DFT results

Ti7Sn in I4/mmm by r2SCAN (remark: doubtful) => C13 87.52 GPa, C33 149.7 GPa, C44 60.99 GPa, maximum local spin moment 1.252 μ_B, isotropic Poisson ratio (VRH) 0.336, polycrystalline longitudinal sound velocity 5.521 km/s
S in Pm-3m by r2SCAN (remark: doubtful) => ⟨v_F⟩ 15.56 10⁵ m/s
Pu2C3-type Y2C3 by HSE06 => density of states N(E) averaged over approximately E_F ± 0.4 eV 0.242 states/eV per atom
Li1 Pd1 Ti8 Zn2 in #139 by PBEsol => C33 135.8 GPa, C44 74.67 GPa, isotropic Poisson ratio (VRH) 0.326, polycrystalline longitudinal sound velocity 5.678 km/s, transverse acoustic velocity v_T in polycrystalline form 2.885 km/s, Debye temperature from elastic wave velocities 384.6 K
As1 La1 Sb1 Y1 in #160 by r2SCAN => formation energy per atom -1.6 eV atom⁻¹
Al2 Sn1 Te1 in #122 by PBEsol (remark: without LO-TO splitting) => highest-frequency Γ mode without LO–TO splitting 334 1/cm
Ag2 Hg1 S1 Si1 Te3 in #8 by r2SCAN => B_0 32 GPa
As2 Na1 Sn2 in #166, -0.75% uniaxial strain along [1-100] by PBEsol => strain averaged over the two transverse directions 0.236 %
perovskite LaNiO3 in #167, -1.5% biaxial strain in the (0001) plane by PBEsol+DMFT => max. long-lived d moment (PM state) 0.518 μ_B, maximum instantaneous local moment of a d shell 1.330 μ_B, mass enhancement factor 2.572
Pt1 S8 Sn2 V1 in #164, spins alternating (0001) planes by r2SCAN+rVV10 => ρ 4.939 g cm⁻³, mean nearest-neighbour (NN) spacing 2.476 Å
Al1 Ga1 In1 P3 in #107 by r2SCAN-L => calculated band gap E_g 0.0 eV
Co3 Fe1 Mn1 Ni3 in #99 by LDA => density of states N(E) averaged over approximately E_F ± 0.2 eV 1.377 states/eV per atom, spin polarisation of the electronic states near the Fermi level 12.83 %, maximum local spin moment 2.542 μ_B